Q: What does MACE-MPA-0 (machine-learned potential) give for InB7P8 in Imm2 (remark: doubtful: it includes the strain energy of another functional's geometry)?
A: The enthalpy of formation is 0.4 eV/atom.

Q: What does PBE give for Ti2CN in C2/m, #12 (C2/m order) (remark: doubtful: it includes the strain energy of another functional's geometry)?
A: The enthalpy of formation is -1.4 eV/atom.